First-principles data

Formula	Symmetry	Case	Theory	Remark	Substitution energy [eV]
L12 GeNi3	-	Be at the Ni position (Be_Ni), sublattice concentration 1/24	MS1	doubtful: it includes the strain energy of another functional's geometry	-0.24
Au2Cu intermetallic	I4/mmm	Ag at the Au position (Ag_Au), sublattice concentration 1/18	PET-MAD-S 1.6 (machine-learned potential)	-	0.08
Hf4Ir3Cu intermetallic	Pmm2	Mn at the Cu position (Mn_Cu), sublattice concentration 1/4	DFT (r2SCAN)	-	1.47
strontium magnesium germanide SrMg4Ge3	P4/mmm	Ba at the Sr position (Ba_Sr), sublattice concentration 1/4	MACE-MPA-0 (machine-learned potential)	-	-0.12
I2Sr2Te	P-3m1	Cl at the Te position (Cl_Te), sublattice concentration 1/7	DFT (r2SCAN)	doubtful: it includes the strain energy of another functional's geometry	0.68
alpha-cristobalite GeO2	P41212	Ga substituting for Ge, 1 in 8	PET-OMat-S (machine-learned potential)	-	1.88
P3Pd4SbSr2	P-4m2	Sn at the Sb position (Sn_Sb), sublattice concentration 1/4	DFT (PBEsol)	-	0.00
AgCu6	I4/mmm	Li substituting for Ag, 1 in 5	SevenNet-0 (machine-learned potential)	-	-0.96
indium aluminum antimonide In5AlSb6	P3m1	S at the Sb position (S_Sb) (site 4 of 6), sublattice concentration 1/18	MACE-MPA-0 (machine-learned potential)	-	-0.17
Hg2SeTe4Zn3	Cm	Sb at the Te position (Sb_Te) (site 3 of 4), sublattice concentration 1/12	PET-OMat-S (machine-learned potential)	-	1.11
Pd9Cu2Bi intermetallic	P4/mmm	Pt at the Pd position (Pt_Pd) (site 2 of 4), sublattice concentration 1/18	r2SCAN+rVV10	doubtful: it includes the strain energy of another functional's geometry	-0.09
PtS2Se2Ti	Pm	I at the Se position (I_Se) (next to 1 Pt and 2 Ti), sublattice concentration 1/8	rVV10	-	-0.11
As4Ga7P3	Imm2	Be at the Ga position (Be_Ga) (site 4 of 7), sublattice concentration 1/14	PET-OMat-S (machine-learned potential)	-	0.57
Al5As5B2P2	R3m	In at the Al position (In_Al) (site 2 of 5), sublattice concentration 1/15	DFT (PBEsol)	-	0.85
La4SbAs2Te	P2/m	Br substituting for Te, 1 in 4	hybrid DFT (HSE06)	-	0.26
tungsten boride WB	C2/c	Ir at the W position (Ir_W), sublattice concentration 1/14	DFT (r2SCAN)	-	1.45
PtPd4Ni4	I4/mmm	Au substituting for Ni, 1 in 12	DFT-LDA	doubtful: it includes the strain energy of another functional's geometry	0.52
Cu3Au-type Ir3Ta	-	Mn at the Ta position (Mn_Ta), sublattice concentration 1/8	vdW-DF	doubtful: it includes the strain energy of another functional's geometry	2.03
famatinite-type Cu3AsSe4	-	B substitutional on Cu (site 1 of 2), site fraction 1/12	MACE-MPA-0 (machine-learned potential)	-	0.46
gallium aluminum nitride Ga3AlN4	Pmm2	Si at the N position (Si_N) (next to 1 Al and 3 Ga), sublattice concentration 1/16	r2SCAN+D3(BJ)-ATM	-	6.44
FeSSe	P2_1/c	P at the S position (P_S), sublattice concentration 1/8	r2SCAN+rVV10	doubtful: it includes the strain energy of another functional's geometry	0.54
wolframite-type MgMoO4	P2/c	V substituting for Mo, 1 in 4	DFT (PBEsol)	-	1.24
potassium sodium palladium selenide KNaPdSe2	Cmc2_1	Fe at the Pd position (Fe_Pd), sublattice concentration 1/6	DFT (PBEsol)	doubtful	1.11
TiMoCu intermetallic	P4/nmm	Zr at the Ti position (Zr_Ti), sublattice concentration 1/8	hybrid DFT (HSE06)	-	0.30
zircon LuO4V	-	Au at the vanadium position (Au_V), sublattice concentration 1/8	DFT (PBEsol)	doubtful: two programs disagree under PBEsol	11.81
Hf2Pd3In intermetallic	P-3m1	Mg at the In position (Mg_In), sublattice concentration 1/6	hybrid DFT (HSE06)	-	0.17
magnesium germanide Mg2Ge	P31m	Pb at the Mg position (Pb_Mg) (4-fold site), sublattice concentration 1/18	hybrid DFT (HSE06)	-	1.64
AlAs2Ga2Sb	P3m1	Te at the As position (Te_As) (site 1 of 4), sublattice concentration 1/12	PET-OMAD-S (machine-learned potential)	-	0.22
cobalt nickel germanide CoNiGe4	Fmmm	Al at the Ge position (Al_Ge), sublattice concentration 1/16	DFT (r2SCAN)	-	-0.82
Hf2Nb2S7Te	Cm	As at the S position (As_S) (site 2 of 7), sublattice concentration 1/14	HSE06+D3(BJ)	doubtful: it includes the strain energy of another functional's geometry	1.81
Al2As3In6P5	P1	Sn at the P position (Sn_P) (site 3 of 5), sublattice concentration 1/10	r2SCAN+D3(BJ)-ATM	doubtful: it includes the strain energy of another functional's geometry	1.83
AgCuHgS4Si	I-4	Cl at the S position (Cl_S), sublattice concentration 1/16	DFT (r2SCAN)	doubtful	0.36